DFT results

We ran r2SCAN+SOC on orthorhombic MnP [Pnma] and found that its magnetic anisotropy constant is 0.59 MJ/m³ and its magnetic anisotropy energy is 0.091 meV per magnetic atom.

We ran r²SCAN on intermetallic Y$_5$ZrZn$_4$ [P4/mmm] and found that its magnetic moment is 0.00 μB per atom.

When rubidium lanthanum uranium telluride (Rb$_2$LaUTe$_4$) [P2/m] is calculated with r2SCAN+rVV10, the electron mass (along b) is 0.46 m_e, the electron mass (at 8° from a) is 0.48 m_e and the electron mass (at 8° from the normal to the ab plane) is 0.77 m_e.

We ran r²SCAN on Bi$_2$O$_{16}$Te$_2$W$_3$ [C2/c] and found that its electron effective mass is 4.80 electron masses.